Crystal & Case & Method & Remark & Shift of the vacuum level from the unmodified surface, relative to the potential deep in the slab [eV] \\
\hline
4H-SiC(11$\bar{2}$0), originally bare, with an adsorbed HCl density of 14.9 nm⁻² & surface unit cell of 1.07 nm² & RPBE//r2SCAN+rVV10 & a rebuilt layer, which a real surface needn't reach; r2SCAN+rVV10 missed its lab check on level shifts & 0.89 \\